DFT results

formula & symmetry & method & heat of formation [eV/atom] & experiment \\
\hline
tetragonal antimony sulfoiodide & I4$_1$md & DFT (r2SCAN) & -0.3 & SbSI (phase not stated): formation enthalpy = -25.4 kcal/mol (vapour pressure measurement) \\